Calculated properties

hybrid DFT (HSE06) run on Cu2MgSnSe4 (space group I-42m, tetragonal) finished: calculated energy band gap = 0.96 eV
DFT (r2SCAN) run on BaSr2 (space group Immm, orthorhombic) finished: bulk modulus B = 10 GPa